DFT results

With DFT-r2SCAN, we obtain for Cu₃NbS₃Se (space group R3m) a minimum optical phonon frequency ω_min at the Γ point (imaginary modes negative) of 84.64 1/cm, a mean κ_lat (T = 300 K) of 4.696 W m⁻¹ K⁻¹, a κ_L (⊥ c, 300 K) of 4.483 W m⁻¹ K⁻¹, a lattice thermal conductivity parallel to c (300 K) of 5.123 W m⁻¹ K⁻¹ and an average lattice thermal conductivity of the isotopically pure crystal at room temperature of 4.737 W m⁻¹ K⁻¹.
Calculations on 3R-tantalum disulfide with optB88-vdW yield a minimum optical phonon frequency ω_min at the Γ point (imaginary modes negative) of 221.9 1/cm.
Calculations on SrMg₅ (space group P6/mmm) with MACE-MPA-0 (machine-learned potential) yield a minimum optical phonon frequency ω_min at the Γ point (imaginary modes negative) of 42.63 1/cm.
Calculations on Hf₃Se (space group Cmcm) (lattice fixed to that of Ti₃Se) with DFT-PBEsol yield a minimum optical phonon frequency ω_min at the Γ point (imaginary modes negative) of 91.17 1/cm.
With DFT-PBEsol, we obtain for Zr4RuCu (space group Cmmm) (-1% biaxial strain in the (100) plane) a minimum optical phonon frequency ω_min at the Γ point (imaginary modes negative) of 87.58 1/cm.
Calculations on ordered MgSe₀.₂₅Te₀.₇₅ (space group R3m) with DFT-PBEsol yield a minimum optical phonon frequency ω_min at the Γ point (imaginary modes negative) of 29.06 1/cm, an average high-frequency dielectric constant of 5.464, an isotropically averaged refractive index n(λ → ∞) of 2.337 and a Δn (n_e − n_o) of 0.001.
Calculations on MgZn₃Se₃Te (space group Pmm2) with DFT-HSE06 yield a minimum optical phonon frequency ω_min at the Γ point (imaginary modes negative) of 50.62 1/cm.
Calculations on GeIBr₂ (space group C2/m) (pressurized to 8 GPa) with rVV10 yield a minimum optical phonon frequency ω_min at the Γ point (imaginary modes negative) of 44.03 1/cm.
Calculations on SrTiNiAs₂ (space group I-4m2) with DFT-PBEsol yield a minimum optical phonon frequency ω_min at the Γ point (imaginary modes negative) of 94.34 1/cm.
Calculations on InAl₃N₂As₂ (space group P3m1) with HSE12 yield a minimum optical phonon frequency ω_min at the Γ point (imaginary modes negative) of 52.96 1/cm.
With SevenNet-l3i5 (machine-learned potential), we obtain for ordered CdS₀.₈Se₀.₂ (space group R3m) a minimum optical phonon frequency ω_min at the Γ point (imaginary modes negative) of 26.86 1/cm.
With PET-MAD-S 1.6+D3(BJ) (machine-learned potential), we obtain for Fr₂TlGaCl₆ (space group Fm-3m) a minimum optical phonon frequency ω_min at the Γ point (imaginary modes negative) of 38.17 1/cm.
With DFT-PBEsol, we obtain for MgY₂Ag (space group Fm-3m) a minimum optical phonon frequency ω_min at the Γ point (imaginary modes negative) of 72.46 1/cm, a λ_e-ph of 0.471 and an electron mean free path (EMFP) at room temperature of 3.124 nm.
Calculations on PtAsTe (space group Pmn2₁) with DFT-PBEsol yield a minimum optical phonon frequency ω_min at the Γ point (imaginary modes negative) of 66.45 1/cm.
With PET-OMat-S (machine-learned potential), we obtain for Co2Si (space group Fm-3m) (+1% biaxial strain in the (001) plane) a minimum optical phonon frequency ω_min at the Γ point (imaginary modes negative) of 227.0 1/cm.
Calculations on Ta₅VC₃ (space group P3m1) with MACE-MPA-0 (machine-learned potential) yield a minimum optical phonon frequency ω_min at the Γ point (imaginary modes negative) of 49.97 1/cm.
With DFT-PBEsol, we obtain for InAl₃P₃As (space group Amm2) (pressurized to 1 GPa) a minimum optical phonon frequency ω_min at the Γ point (imaginary modes negative) of 51.35 1/cm, a mean κ_lat (T = 300 K) of 23.88 W m⁻¹ K⁻¹ and an average lattice thermal conductivity of the isotopically pure crystal at room temperature of 23.91 W m⁻¹ K⁻¹.
With DFT-HSE06, we obtain for LaBiAl₂O₆ (space group Imm2) (-1.5% uniaxial deformation along [100]) a minimum optical phonon frequency ω_min at the Γ point (imaginary modes negative) of 55.97 1/cm.
With DFT-r2SCAN, we obtain for Pd3Cu5 (space group Cmmm) (+1.6% uniaxial strain along [001]) a minimum optical phonon frequency ω_min at the Γ point (imaginary modes negative) of 67.06 1/cm.
Calculations on TiVW2N4 (space group Pmm2) with MACE-MPA-0 (machine-learned potential) yield a minimum optical phonon frequency ω_min at the Γ point (imaginary modes negative) of 103.2 1/cm.
Calculations on CuAuZnPbSe4 (space group I-4) (on the lattice of CuAuZnGeSe4) with DFT-PBEsol yield a minimum optical phonon frequency ω_min at the Γ point (imaginary modes negative) of 11.47 1/cm.
With PET-MAD-S 1.6 (machine-learned potential), we obtain for V₄MoAl (space group P4/mmm) a minimum optical phonon frequency ω_min at the Γ point (imaginary modes negative) of 104.0 1/cm.
With PET-MAD-S 1.6+D3(BJ) (machine-learned potential), we obtain for Zr₂SnS₅Te (space group P1) a minimum optical phonon frequency ω_min at the Γ point (imaginary modes negative) of 58.00 1/cm.
With PET-OMat-S (machine-learned potential), we obtain for Ti₅TaSb₂ (space group P-4m2) a minimum optical phonon frequency ω_min at the Γ point (imaginary modes negative) of 85.20 1/cm.